First-principles data

When an isolated Pd adatom at the A-type step (square microfacet) of Au(111) is calculated with transition-state theory on r2SCAN+rVV10 (remark: this method missed its lab check on barriers; the prefactor is assumed, and may be tenfold off), the rate per path of descending the step by exchange (25 °C) is 1.9e+09 s⁻¹, the rate per path of descending the step by exchange (100 °C) is 7.3e+09 s⁻¹ and the rate per path of descending the step by exchange (250 °C) is 3.3e+10 s⁻¹.